First-principles data

Compound & Symmetry & System & Theory & Ionisation energy [eV] \\
\hline
HfTeSe4 & - & nanosheet & r²SCAN & 5.82 \\
monoclinic MgZnSi2O6 (110) & No. 15 & film 12.9 angstroms in thickness & r2SCAN-L & 6.85 \\